Compound & Space group & Case & Method & Workfunction [eV] \\
\hline
Hf2TiSe2Te4 & - & sheet & r²SCAN+D3(BJ)-ATM & 5.06 \\
TlSe-type GaInSe$_2$(100) surface & - & 8.1 Å film & TM & 4.99 \\
orthorhombic NiSbAs(110) surface & Pmn2$_1$, #31 & 8.9 Å film & SCAN+rVV10 & 4.77 \\
tetragonal CuFe$_2$Zr$_3$(101) surface & P4/mmm, #123 & 8.9 Å film & mBEEF & 3.66 \\
hexagonal Al$_3$IrCa$_3$Si$_2$(10-10) surface & P-62m, #189 & 17.8 Å film & rMS-RPBEl & 2.64 \\
tetragonal Zn$_3$Cu$_2$Ag(110) surface & P4/mmm, #123 & 6.0 Å film & r2SCAN meta-GGA & 4.56 \\
rhombohedral ZnNiPdBa(11-20) surface & R3m, #160 & 6.5 Å film & GGA-PBEsol & 3.28 \\
orthorhombic Ga$_4$PtY(110) surface & Cmcm, #63 & 8.1 Å film & r²SCAN+SOC & 3.85 \\